{"formula": "TiI4 + Zn(C2H5)2 → Ti(C2H5)I3 + Zn(C2H5)I ligand-exchange transition state in the gas phase", "case": "on the S = 0 spin surface", "xc": "ωB97X-D3(BJ)", "bond-forming Zn···I distance [Å]": 3.07, "Mayer's bond order for the nascent zinc-iodine bond": 0.10}
{"formula": "gaseous ZnI2", "xc": "PBE0-D3(BJ)", "d(Zn-I), centre to ligand [Å]": 2.396, "intrinsic atomic orbital charge on the central Zn [e]": 1.16, "QTAIM atomic charge q(Zn) at the central atom [e]": 0.79}
{"formula": "the product complex of the gas-phase ligand exchange TaI5 + Zn(C2H5)2 → Ta(C2H5)I4 + Zn(C2H5)I", "case": "singlet", "xc": "ωB97X-D3(BJ)", "Zn–I separation for the bond created by the reaction [Å]": 2.66, "Mayer bond order of the Zn–I bond formed in the reaction": 0.48}